cubic BAs (F-43m), (001) biaxial strain, ε = +1% by GGA-PBEsol → density 5.137 g/cm³, mean distance to the nearest neighbour 2.080 Å, shortest distance from B to its first shell of neighbours 2.080 Å, longest distance from B to its first shell of neighbours 2.080 Å, strain normal to the (001) plane -0.528 %; vs experimental value: unstrained BAs (zincblende, F-43m): density = 5.22 g/cm³ (300 K)
zinc blende ZnS (F-43m), uniaxially strained by -1.5% along [001] by GGA-PBEsol → density 4.221 g/cm³, mean distance to the nearest neighbour 2.318 Å, shortest distance from S to its first shell of neighbours 2.318 Å, longest distance from S to its first shell of neighbours 2.318 Å, mean transverse strain 0.571 %; vs experimental value: unstrained ZnS (cubic, F-43m): density = 4.087 g/cm³ (298 K)